Simulation summary

* Ba$_{4}$Ni$_{3}$V(P$_{2}$O$_{7}$)$_{4}$ (P1): r2SCAN+U shear elastic modulus 34 GPa, elastic modulus (E) 85 GPa
* LiBiNi$_{30}$O$_{32}$ (P4/mmm): r2SCAN+U shear elastic modulus 101 GPa, elastic modulus (E) 260 GPa
* Ti$_{3}$Nb$_{2}$N$_{6}$ (Cmmm): r2SCAN shear elastic modulus 178 GPa, elastic modulus (E) 441 GPa
* Mn$_{7}$Fe$_{5}$Ge$_{6}$ (Amm2): r2SCAN shear elastic modulus 59 GPa, elastic modulus (E) 156 GPa